| Crystal | Space group | Method | Result |
|---|---|---|---|
| ordered Ba<sub>0.5</sub>Sr<sub>0.5</sub>SnSe<sub>2</sub> | P2/m | DFT (PBEsol) | conduction-band effective mass 0.21 m0 |
| CdSnCl<sub>6</sub> | R-3 | MS0 | mean atomic volume 25.4 Å³/atom |